First-principles data

We ran DFT (r2SCAN) on MgPb4Se3S2 (space group Immm) (remark: doubtful: the cell and its end members may not have kept one structure) and found that its ΔH_mix relative to MgPb4S5 (Immm) and MgPb4Se5 (Immm) is 10.85 meV/atom.
When the Ca-Pt-Li compound CaPtLi2 (space group P4/mmm) is calculated with optPBE-vdW, the DOS within ~0.2 eV of EF is 0.323 states/eV per atom, the Voigt–Reuss–Hill shear modulus is 20.23 GPa, the Young's modulus E in the Hill approximation is 51.60 GPa, the elastic modulus C11 is 75.02 GPa, the elastic modulus C12 is 49.67 GPa and the elastic modulus C13 is 16.86 GPa.
Experimentally, BeO (P63mc) has a density of 3 g/cm³ (fiber). When BeO (space group P63/m) is calculated with DFT (r2SCAN), the a-axis length is 6.398 Å, the unit cell dimension c is 2.748 Å, the density is 2.558 g/cm³, the average distance from each atom to its closest neighbor is 1.577 Å, the minimum first-shell coordination distance d_min of O is 1.577 Å and the longest O–neighbour distance in the first coordination sphere is 1.739 Å.
We ran vdW-DF-cx on Sr2PdAg (space group R3m) and found that its atomic volume is 33.8 Å³/atom.